Calculated properties

| formula | space group | case | functional | remark | result |
|---|---|---|---|---|---|
| the reaction Al(CH3)2Cl2* → Al(CH3)Cl2* + CH3* on Al/Ru-terminated RuAl(110) | - | - | harmonic transition-state theory on RPBE//rev-vdW-DF2 | a bond is so stretched that an adsorbate may be little more than its pieces; further bonds break past the saddle | log10 kf(200 °C) in s⁻¹ 11.9; log10 kf(300 °C) in s⁻¹ 12.0; log10 kf(400 °C) in s⁻¹ 12.0 |
| bare NiAl(110) | - | ordered monolayer of the alcohol C12H26O (R-OH → RO* + ½ H2, R = dodecyl), 4.33 molecules per nm², 1 per cell | rev-vdW-DF2 | - | count of tail torsion angles in the gauche state 0 per cell; average number of molecule–surface bonds 2 per molecule; mean bond length between adsorbate O and surface Al 1.97 Å |
| tetragonal SrTiO3 | I4/mcm | Ag on Ti's site, net spin 2 μB at charge -1 and 1 μB at charge -2 | r²SCAN | the carrier changes its orbital on the way; depends on the cell's size; may include a distortion of the host itself; such barriers missed their lab check, and real ones can be far lower | Marcus activation energy for electron capture by the defect in charge state -1 0.02 eV; classical hole capture barrier at charge -2 from the configuration coordinate diagram 0.04 eV; Marcus activation energy for hole capture by the defect in charge state -2 0.03 eV |
| gas-phase reaction InCl₂I + HI → InClI₂ + HCl | - | - | transition-state theory with Eckart tunneling on PW6B95-D3(BJ)//ωB97X-D3(BJ) | the same calculation in ωB97M-V missed its lab check on rates; overstated, as the saddle lies below the reactants | log₁₀ of the second-order rate constant (cm³ molecule⁻¹ s⁻¹) in the infinite-pressure limit at 100 °C -11.6; log₁₀ of the second-order rate constant (cm³ molecule⁻¹ s⁻¹) in the infinite-pressure limit at 200 °C -11.9; log₁₀ of the second-order rate constant (cm³ molecule⁻¹ s⁻¹) in the infinite-pressure limit at 300 °C -12.1; log₁₀ of the second-order rate constant (cm³ molecule⁻¹ s⁻¹) in the infinite-pressure limit at 400 °C -12.2 |
| amorphous oxide of Ga and Zn in the atomic ratio 1:1 | - | Ga atom (with a share of the trapped electrons; neighbours O at 1.87, 1.90 and 1.93 Å; nearest metal Ga at 2.71 Å; 1.58 Å from the defect) at an O vacancy (charge 0; the missing O was bonded to 2 Ga and 1 Zn; nearest metals Ga at 1.2 Å, Ga at 1.6 Å, Zn at 2.1 Å, Zn at 2.8 Å and Ga at 3.2 Å) | LAK on r²SCAN geometries | such values missed their lab check; a learned potential made the glass | ⁷¹Ga QCC (C_Q) -13.9 MHz; quadrupolar asymmetry 0.81 |
| gallium(III) nitride | - | As–F defect pair (As_{N}–F_{N}), charge +1, spin 1/2, about C1 symmetry, nucleus: As with 4 Ga at 2.27 to 2.31 Å, part of the defect, 2.28 Å from the atom with the most spin | HSE | this charge is never the stable one | ⁷⁵As nuclear quadrupole coupling constant 40.4 MHz; η_EFG 0.13; ∫(ρ↑ − ρ↓) dV over the atom's Voronoi cell 0.026 electrons; PAW-sphere s spin population of the atom 0.002 electrons; p contribution to the site's PAW-sphere spin magnetisation 0.013 electrons; Nd↑ − Nd↓ in the atom's PAW sphere 0.001 electrons |
| bare a-HfO₂ surface | - | surface O atom (bonded to H and 2 Hf; 0.5 Å below the adsorbate-free surface's top heavy atom) beside reacted HCl (split into Cl (on Hf) and H (on O)), adsorbate coverage of 0.84 per nm² | r²SCAN on r²SCAN+rVV10 geometries | one small patch, and a learned potential made the glass; other products may be lower | Q_Bader of O (ground state) -1.33 e; q_Bader(O) with the core hole (hole charge included) -0.81 e |
| rutile titania | - | substitutional Mn on the Ti site (Mn_{Ti}), N↑ − N↓ equivalent to 3 μB at q = 0 and 4 μB at q = -1 | HSE06 + one-dimensional multiphonon theory | depends on the cell's size; the host also self-traps holes; other routes probably dominate; such values missed their lab check badly, and real capture can be far faster | direct nonradiative multiphonon hole capture cross section at T = 300 K, initial charge state -1 5.9e-20 cm²; direct nonradiative multiphonon hole capture cross section at T = 150 K, initial charge state -1 6.5e-20 cm²; direct nonradiative multiphonon hole capture cross section at T = 450 K, initial charge state -1 6e-20 cm²; hole capture coefficient Cp at 300 K by direct multiphonon capture, initial charge state -1 4.3e-13 cm³/s; Ea(σp) near 300 K, q = -1 before capture 0.00 eV |